In₂AlAs₂Sb [P-3m1], (0001) plane strained biaxially by -1.5% by AM05 -> N(E) within ~0.2 eV of EF 0.460 states/eV per atom